* BaZrN2 in P4/nmm: BLYP (remark: doubtful) static ε$_r$ 37.8
* BaC2 in C2/c: GGA-PBEsol static ε$_r$ 10.5